Relaxed structures from a DFT study of S on W's site at the 1/2⟨111⟩ 71° mixed dislocation in W (Im-3m)

They can include metastable forms and reference structures, such as a clean host or a free molecule. Learned potentials proposed many of the starting structures, and made any amorphous part.

The defect in the dipole's cell (SW608), relaxed in PBEsol with the first 417 atoms held:
609
Lattice="37.532 0 -0.4553 1.2473 31.2353 0.4388 0 0 8.1959" pbc="T T T"
W 36.922 8.81 -0.157
W 33.022 10.916 -0.154
W 36.726 13.341 -0.213
W 25.342 1.913 -0.13
W 33.29 2.059 -0.055
W 29.279 4.149 -0.1
W 21.42 4.219 -0.142
W 37.208 4.397 -0.07
W 25.363 6.362 -0.116
W 33.159 6.452 -0.11
W 17.566 6.561 -0.118
W 29.231 8.595 -0.12
W 21.526 8.669 -0.101
W 25.385 10.83 -0.106
W 17.797 11.057 -0.054
W 29.192 13.066 -0.135
W 21.614 13.177 -0.065
W 37.399 0.061 0.01
W 13.908 8.953 -0.039
W 6.756 9.249 0.12
W 10.371 11.446 0.058
W 2.994 11.273 0.212
W 26.29 24.372 0.174
W 22.369 26.709 0.159
W 22.564 31.059 0.244
W 3.523 6.744 0.343
W 26.559 28.706 0.284
W 30.724 26.583 0.443
W 30.574 30.956 0.372
W 3.838 2.419 0.469
W 34.691 28.949 0.456
W 7.907 4.784 0.565
W 35.304 20.107 0.642
W 34.958 24.601 0.555
W 20.04 2.066 0.737
W 35.546 11.012 0.735
W 35.432 15.554 0.689
W 31.661 17.626 0.715
W 31.445 22.164 0.694
W 27.98 1.911 0.811
W 24.043 4.155 0.781
W 31.907 4.207 0.823
W 16.131 4.413 0.751
W 27.957 6.356 0.797
W 20.171 6.474 0.792
W 35.771 6.537 0.798
W 12.288 6.76 0.789
W 24.091 8.611 0.802
W 31.803 8.641 0.783
W 16.423 8.842 0.838
W 27.934 10.818 0.79
W 20.313 10.959 0.836
W 24.13 13.098 0.822
W 31.718 13.124 0.751
W 27.919 15.289 0.785
W 24.166 17.601 0.849
W 27.91 19.725 0.782
W 35.968 2.169 0.872
W 12.826 11.303 0.92
W 20.399 15.504 0.876
W 24.369 22.143 0.865
W 9.076 9.259 1.008
W 1.271 26.945 0.972
W 5.451 11.428 1.072
W 1.678 13.475 1.123
W 1.591 18.018 1.079
W 25.101 26.576 1.12
W 21.138 28.942 1.104
W 1.912 8.925 1.174
W 25.244 30.956 1.188
W 2.36 4.516 1.311
W 6.277 6.861 1.318
W 29.261 28.708 1.277
W 33.258 31.059 1.315
W 2.561 0.18 1.399
W 6.558 2.53 1.437
W 29.542 24.377 1.395
W 33.459 26.722 1.402
W 37.383 29.07 1.386
W 37.806 20.226 1.523
W 33.908 22.313 1.539
W 37.581 24.701 1.46
W 14.682 2.297 1.61
W 10.719 4.663 1.593
W 34.229 13.221 1.635
W 37.92 15.684 1.569
W 34.142 17.763 1.59
W 30.37 19.81 1.641
W 22.698 1.971 1.667
W 30.627 1.967 1.747
W 26.66 4.128 1.707
W 18.784 4.309 1.671
W 34.549 4.293 1.742
W 22.768 6.404 1.702
W 30.556 6.389 1.712
W 14.949 6.658 1.708
W 26.66 8.584 1.707
W 18.968 8.748 1.732
W 34.368 8.715 1.682
W 30.483 10.849 1.685
W 22.843 10.88 1.731
W 26.659 13.057 1.709
W 30.436 15.331 1.663
W 26.661 17.521 1.716
W 26.745 21.979 1.705
W 11.452 9.096 1.848
W 15.3 11.17 1.795
W 19.111 13.28 1.779
W 22.894 15.396 1.759
W 22.994 19.936 1.793
W 7.911 11.514 1.931
W 23.532 24.479 1.924
W 4.376 9.074 2.019
W 4.16 13.613 1.998
W 23.842 28.814 2.048
W 19.877 31.177 2.043
W 0.517 11.131 2.072
W 27.912 26.455 2.149
W 27.909 30.916 2.146
W 0.861 6.637 2.158
W 31.981 28.82 2.245
W 35.952 31.177 2.249
W 1.129 2.289 2.257
W 5.096 4.655 2.27
W 36.144 26.841 2.329
W 36.43 22.428 2.415
W 32.297 24.494 2.371
W 17.369 2.176 2.541
W 9.531 6.867 2.54
W 36.726 13.341 2.519
W 32.94 15.429 2.542
W 36.627 17.897 2.471
W 32.826 19.965 2.501
W 25.342 1.913 2.602
W 29.279 4.149 2.632
W 21.42 4.219 2.59
W 13.451 4.529 2.555
W 25.363 6.362 2.616
W 33.159 6.452 2.622
W 17.566 6.561 2.614
W 29.231 8.595 2.612
W 21.526 8.669 2.631
W 36.922 8.81 2.575
W 25.385 10.83 2.626
W 33.022 10.916 2.578
W 29.192 13.066 2.597
W 25.4 15.314 2.639
W 29.167 17.53 2.582
W 29.065 21.989 2.593
W 37.399 0.061 2.742
W 33.29 2.059 2.677
W 37.208 4.397 2.662
W 13.908 8.953 2.693
W 17.797 11.057 2.678
W 21.614 13.177 2.667
W 21.683 17.723 2.705
W 25.449 19.793 2.655
W 10.371 11.446 2.79
W 6.756 9.249 2.852
W 2.994 11.273 2.944
W 2.88 15.809 2.904
W 26.289 24.372 2.905
W 22.369 26.709 2.891
W 26.559 28.706 3.016
W 22.564 31.059 2.976
W 3.523 6.744 3.075
W 30.574 30.956 3.104
W 3.838 2.419 3.201
W 30.724 26.583 3.175
W 34.69 28.949 3.188
W 7.907 4.784 3.297
W 34.958 24.601 3.287
W 35.432 15.554 3.421
W 31.661 17.626 3.447
W 35.304 20.107 3.374
W 31.445 22.164 3.426
W 27.98 1.911 3.543
W 20.04 2.066 3.469
W 24.043 4.155 3.513
W 16.131 4.413 3.483
W 27.957 6.356 3.529
W 20.171 6.474 3.524
W 35.771 6.537 3.53
W 12.288 6.76 3.521
W 24.091 8.611 3.534
W 31.803 8.641 3.515
W 27.934 10.818 3.522
W 35.546 11.012 3.467
W 31.718 13.124 3.483
W 27.919 15.289 3.517
W 27.909 19.725 3.514
W 35.968 2.169 3.604
W 31.907 4.207 3.555
W 16.423 8.842 3.57
W 20.313 10.959 3.568
W 24.13 13.098 3.554
W 20.399 15.504 3.608
W 24.166 17.601 3.581
W 24.369 22.143 3.597
W 9.076 9.259 3.741
W 12.826 11.303 3.652
W 1.271 26.945 3.704
W 5.451 11.428 3.804
W 1.591 18.018 3.811
W 21.138 28.942 3.835
W 1.912 8.925 3.906
W 1.678 13.475 3.855
W 25.101 26.576 3.852
W 25.244 30.956 3.92
W 2.36 4.516 4.043
W 6.277 6.861 4.05
W 29.261 28.708 4.009
W 33.258 31.059 4.047
W 2.561 0.18 4.131
W 29.542 24.378 4.127
W 33.459 26.722 4.134
W 37.383 29.07 4.118
W 6.558 2.53 4.169
W 37.581 24.701 4.192
W 14.682 2.297 4.342
W 10.719 4.663 4.325
W 37.92 15.684 4.301
W 34.142 17.763 4.322
W 37.806 20.226 4.255
W 33.908 22.313 4.271
W 22.698 1.971 4.399
W 26.66 4.128 4.439
W 18.784 4.309 4.403
W 22.768 6.404 4.434
W 30.556 6.389 4.444
W 14.949 6.658 4.44
W 26.66 8.584 4.439
W 34.368 8.715 4.414
W 30.483 10.849 4.417
W 26.659 13.057 4.441
W 34.229 13.221 4.367
W 30.436 15.331 4.395
W 26.661 17.521 4.448
W 30.37 19.81 4.373
W 26.745 21.979 4.436
W 30.627 1.967 4.479
W 34.549 4.293 4.474
W 18.968 8.748 4.464
W 22.843 10.88 4.463
W 15.3 11.17 4.526
W 19.111 13.28 4.511
W 22.894 15.396 4.491
W 22.995 19.936 4.525
W 11.452 9.096 4.58
W 7.911 11.514 4.663
W 4.16 13.613 4.73
W 23.532 24.479 4.656
W 4.376 9.074 4.751
W 0.517 11.131 4.804
W 23.842 28.814 4.78
W 19.877 31.177 4.775
W 0.861 6.637 4.89
W 27.912 26.455 4.881
W 27.908 30.916 4.878
W 1.129 2.289 4.989
W 5.096 4.655 5.002
W 31.981 28.82 4.977
W 35.952 31.177 4.981
W 36.43 22.428 5.147
W 32.297 24.494 5.102
W 36.144 26.841 5.061
W 36.627 17.897 5.203
W 32.826 19.965 5.233
W 25.342 1.913 5.334
W 17.369 2.176 5.273
W 21.42 4.219 5.322
W 13.451 4.529 5.287
W 25.363 6.362 5.348
W 17.566 6.561 5.346
W 9.53 6.866 5.272
W 29.231 8.595 5.344
W 36.922 8.81 5.307
W 33.022 10.916 5.31
W 29.192 13.066 5.329
W 36.726 13.341 5.251
W 32.94 15.429 5.274
W 29.167 17.53 5.314
W 29.065 21.989 5.325
W 33.29 2.059 5.409
W 29.279 4.149 5.364
W 37.207 4.397 5.394
W 33.159 6.452 5.354
W 21.526 8.669 5.363
W 13.908 8.953 5.425
W 25.385 10.83 5.358
W 17.797 11.057 5.41
W 21.614 13.177 5.399
W 25.4 15.314 5.371
W 21.683 17.723 5.437
W 25.449 19.793 5.387
W 37.399 0.061 5.474
W 10.371 11.446 5.522
W 6.756 9.249 5.584
W 2.88 15.809 5.636
W 26.29 24.372 5.637
W 22.369 26.709 5.623
W 2.994 11.273 5.676
W 26.559 28.706 5.748
W 22.564 31.059 5.708
W 3.523 6.744 5.807
W 30.574 30.956 5.836
W 3.838 2.419 5.933
W 30.724 26.583 5.907
W 34.69 28.949 5.92
W 7.907 4.784 6.029
W 34.958 24.601 6.019
W 35.304 20.107 6.106
W 20.04 2.066 6.201
W 24.043 4.155 6.245
W 16.131 4.413 6.215
W 31.803 8.641 6.246
W 35.546 11.012 6.199
W 31.718 13.124 6.215
W 27.919 15.289 6.249
W 35.432 15.554 6.153
W 31.661 17.626 6.179
W 27.909 19.725 6.246
W 31.445 22.164 6.158
W 27.98 1.911 6.275
W 35.968 2.169 6.336
W 31.907 4.207 6.287
W 27.957 6.356 6.261
W 20.171 6.474 6.256
W 35.771 6.537 6.262
W 12.288 6.76 6.253
W 24.091 8.611 6.266
W 16.423 8.842 6.302
W 27.934 10.818 6.254
W 20.313 10.959 6.3
W 24.13 13.098 6.286
W 20.399 15.504 6.34
W 24.166 17.601 6.313
W 24.369 22.143 6.329
W 12.826 11.303 6.384
W 1.271 26.945 6.436
W 9.076 9.26 6.472
W 5.451 11.428 6.536
W 1.591 18.018 6.543
W 1.912 8.925 6.638
W 1.678 13.475 6.587
W 25.101 26.576 6.584
W 21.138 28.942 6.567
W 29.261 28.708 6.741
W 25.244 30.956 6.652
W 2.36 4.516 6.775
W 6.277 6.861 6.782
W 33.258 31.059 6.779
W 2.561 0.18 6.863
W 6.558 2.53 6.901
W 29.542 24.377 6.859
W 37.581 24.701 6.924
W 33.459 26.722 6.866
W 37.383 29.07 6.85
W 37.92 15.684 7.033
W 37.806 20.226 6.987
W 33.908 22.313 7.003
W 22.698 1.971 7.132
W 14.682 2.297 7.074
W 18.784 4.309 7.135
W 10.719 4.663 7.057
W 34.368 8.715 7.146
W 30.483 10.849 7.149
W 34.229 13.221 7.099
W 30.436 15.331 7.127
W 34.142 17.763 7.054
W 30.37 19.81 7.105
W 30.627 1.967 7.211
W 26.66 4.128 7.171
W 34.549 4.293 7.206
W 22.768 6.404 7.166
W 30.556 6.389 7.176
W 14.949 6.658 7.172
W 26.66 8.584 7.171
W 18.968 8.748 7.196
W 22.843 10.88 7.195
W 26.659 13.057 7.173
W 19.111 13.28 7.243
W 22.894 15.396 7.223
W 26.661 17.521 7.18
W 26.745 21.979 7.169
W 11.452 9.096 7.312
W 15.3 11.17 7.259
W 22.995 19.936 7.257
W 7.911 11.514 7.395
W 23.532 24.479 7.388
W 4.376 9.074 7.483
W 0.517 11.131 7.536
W 4.16 13.613 7.462
W 23.842 28.814 7.512
W 19.877 31.177 7.507
W 0.861 6.637 7.622
W 27.912 26.455 7.613
W 27.909 30.916 7.61
W 1.129 2.289 7.721
W 5.096 4.655 7.734
W 31.981 28.82 7.709
W 35.952 31.177 7.713
W 32.297 24.494 7.835
W 36.144 26.841 7.793
W 36.627 17.897 7.935
W 36.43 22.428 7.879
W 17.369 2.176 8.005
W 13.451 4.529 8.019
W 9.531 6.866 8.004
W 32.94 15.429 8.006
W 29.167 17.53 8.046
W 32.826 19.965 7.965
W 25.4 15.314 8.103
W 25.449 19.793 8.119
W 29.065 21.989 8.057
W 21.683 17.723 8.169
W 2.88 15.809 8.368
W 6.654 13.709 0.131
W 7.911 0.322 0.569
W 15.943 0.061 0.671
W 11.978 2.424 0.666
W 16.619 13.395 0.892
W 16.709 17.959 0.934
W 20.52 20.069 0.918
W 9.16 13.718 0.996
W 12.927 15.843 0.955
W 9.173 18.201 0.998
W 5.339 20.391 1.03
W 12.977 20.355 0.983
W 1.453 22.523 1.032
W 16.829 22.491 0.974
W 9.14 22.639 1.046
W 20.87 24.58 1.005
W 5.265 24.85 1.004
W 17.036 26.929 1.043
W 9.162 27.108 1.01
W 5.194 29.272 0.969
W 13.123 29.268 1.048
W 5.385 15.909 1.051
W 13.076 24.848 1.053
W 10.575 0.282 1.526
W 15.421 15.736 1.837
W 19.199 17.848 1.822
W 11.654 13.64 1.864
W 7.902 15.951 1.928
W 11.694 18.14 1.892
W 15.505 20.276 1.876
W 7.88 20.418 1.932
W 19.396 22.397 1.874
W 4.021 22.598 1.932
W 11.724 22.637 1.91
W 15.656 24.769 1.929
W 7.865 24.885 1.918
W 3.915 27.032 1.892
W 11.773 27.086 1.934
W 7.84 29.327 1.904
W 4.104 18.115 1.964
W 19.688 26.825 1.963
W 15.778 29.171 1.977
W 5.246 0.282 2.343
W 9.26 2.532 2.429
W 13.257 0.181 2.469
W 14.136 13.515 2.74
W 17.91 15.62 2.723
W 10.418 15.928 2.802
W 14.203 18.068 2.777
W 6.635 18.174 2.848
W 18.023 20.187 2.763
W 10.442 20.415 2.809
W 21.91 22.286 2.752
W 6.595 22.644 2.837
W 14.285 22.567 2.801
W 18.25 24.673 2.829
W 2.66 24.786 2.824
W 10.46 24.873 2.82
W 6.544 27.09 2.815
W 2.53 29.18 2.77
W 10.478 29.324 2.844
W 6.654 13.71 2.863
W 2.798 20.323 2.868
W 14.398 27.016 2.858
W 18.452 29.063 2.905
W 7.911 0.323 3.301
W 15.943 0.061 3.404
W 11.978 2.424 3.398
W 16.62 13.394 3.624
W 9.16 13.718 3.728
W 12.929 15.846 3.689
W 16.705 17.96 3.668
W 9.166 18.188 3.734
W 20.52 20.069 3.651
W 12.977 20.36 3.721
W 16.843 22.49 3.71
W 20.871 24.581 3.738
W 5.268 24.848 3.736
W 9.162 27.108 3.741
W 5.194 29.272 3.701
W 5.385 15.908 3.784
W 5.339 20.393 3.764
W 1.453 22.523 3.764
W 9.164 22.651 3.758
W 13.054 24.832 3.761
W 17.034 26.93 3.778
W 13.124 29.265 3.78
W 10.576 0.282 4.258
W 11.655 13.64 4.595
W 15.421 15.735 4.569
W 19.199 17.847 4.553
W 11.69 18.132 4.617
W 15.514 20.275 4.602
W 19.396 22.396 4.606
W 7.857 24.882 4.649
W 3.913 27.031 4.623
W 7.841 29.326 4.636
W 7.903 15.951 4.66
W 4.104 18.116 4.695
W 7.887 20.423 4.659
W 4.02 22.598 4.665
W 11.733 22.626 4.653
W 15.647 24.766 4.657
W 19.687 26.825 4.694
W 11.781 27.089 4.665
W 15.78 29.172 4.71
W 5.245 0.282 5.075
W 13.256 0.179 5.201
W 9.261 2.532 5.162
W 14.137 13.515 5.472
W 17.91 15.62 5.455
W 10.42 15.924 5.537
W 14.2 18.076 5.515
W 18.024 20.182 5.498
W 10.437 20.372 5.539
W 21.911 22.286 5.485
W 14.323 22.549 5.53
W 10.436 24.914 5.525
W 6.542 27.091 5.548
W 2.53 29.18 5.502
W 6.654 13.71 5.595
W 6.63 18.173 5.581
W 2.8 20.324 5.601
W 6.598 22.644 5.571
W 18.253 24.677 5.563
W 2.662 24.786 5.556
W 14.397 27.014 5.591
W 18.451 29.062 5.637
W 10.479 29.326 5.577
W 7.911 0.322 6.033
W 15.944 0.062 6.135
W 11.978 2.424 6.13
W 16.62 13.393 6.356
W 12.926 15.847 6.419
W 16.706 17.963 6.399
W 20.52 20.07 6.383
W 12.975 20.358 6.436
W 16.858 22.489 6.44
W 5.194 29.272 6.433
W 9.16 13.718 6.461
W 5.385 15.908 6.516
W 9.16 18.175 6.464
W 5.344 20.391 6.496
W 1.452 22.523 6.496
W 9.196 22.657 6.485
W 20.871 24.581 6.47
W 5.268 24.85 6.468
W 13.033 24.809 6.489
W 17.033 26.925 6.509
W 9.158 27.114 6.475
W 13.122 29.265 6.512
W 10.576 0.281 6.99
S 11.577 22.925 7.213
W 11.655 13.64 7.328
W 15.419 15.739 7.299
W 19.199 17.847 7.285
W 15.497 20.284 7.34
W 19.394 22.396 7.342
W 7.904 15.954 7.395
W 4.105 18.116 7.427
W 11.692 18.148 7.355
W 7.9 20.426 7.391
W 4.022 22.598 7.395
W 15.638 24.757 7.388
W 7.871 24.877 7.384
W 19.687 26.825 7.426
W 3.915 27.031 7.356
W 11.779 27.076 7.4
W 15.779 29.171 7.44
W 7.841 29.326 7.37
W 5.245 0.283 7.807
W 13.256 0.18 7.933
W 9.261 2.532 7.894
W 14.137 13.516 8.203
W 17.91 15.62 8.186
W 14.208 18.059 8.246
W 18.017 20.184 8.229
W 21.912 22.286 8.216
W 2.53 29.18 8.234
W 10.422 15.93 8.269
W 6.633 18.177 8.312
W 2.8 20.324 8.332
W 10.439 20.421 8.279
W 6.59 22.643 8.298
W 14.278 22.575 8.27
W 18.249 24.675 8.294
W 2.662 24.786 8.288
W 10.469 24.859 8.29
W 14.401 27.019 8.318
W 6.543 27.088 8.279
W 10.479 29.324 8.308
W 18.451 29.062 8.369
